Task: estimate the r²SCAN+rVV10 result for In5Se5Br in Pmn21.
Answer: stiffness coefficient c11 74.1 GPa, stiffness coefficient c12 24.3 GPa, stiffness coefficient c13 27.9 GPa, stiffness coefficient c22 60.8 GPa, stiffness coefficient c23 28.2 GPa and stiffness coefficient c33 41.1 GPa

Task: estimate the DFT (r2SCAN) result for Sr2RhAu in Amm2.
Answer: Fermi-level DOS including spin-orbit effects 0.25 per eV per atom